Simulation summary

formula & symmetry & system & method & remark & result \\
\hline
HfTi2N4 & R-3m, #166 & - & r2SCAN & - & formation energy -1.6 eV per atom \\
Rb5ZnGeBr3 & P-4m2, #115 & - & r2SCAN & - & formation energy -1.1 eV per atom \\
RbNiO2 & I-42d, #122 & (2 1 3) surface & r2SCAN & may be polar & surface energy per unit area 0.7 J/m2 \\
Co2Hf2NbN5 & P21/m, #11 & - & r2SCAN & - & net magnetic moment μ 0.0 μB per atom \\
HfAg2 & I4/mmm, #139 & - & r2SCAN & - & formation energy 0.0 eV per atom \\
SrHf2CoP4 & P3m1, #156 & - & r2SCAN & - & cell volume per atom 19 Å³/atom \\
BaLaYHfO6 & P21, #4 & - & r2SCAN & - & net magnetic moment μ 0.0 μB per atom \\
scheelite-type YPO4 & - & - & r2SCAN & - & net magnetic moment μ 0.0 μB per atom \\